First-principles data

Compound & Symmetry & Method & K_R (300 K, MLIP) [GPa] \\
\hline
Al4 B6 O15 & #146 & a learned potential, Reuss's bound at 300 K, on a structure that the potential relaxed and DFT didn't & 103.6 \\
TiNi4H & Cmmm & a learned potential, Reuss's bound at 300 K, on a structure that the potential relaxed and DFT didn't & 182.5 \\